First-principles data

Within HSE06, Ca2Ge7O16 (space group P-4b2) is found to have a theoretical E_gap of 5.06 eV. In the lab, it shows an optical gap of 5.5 eV (powder, diffuse reflectance).
Bi₃SbTe₆ (space group P2₁/m) was studied in G0W0 with spin-orbit coupling, where its theoretical E_gap equals 0.61 eV.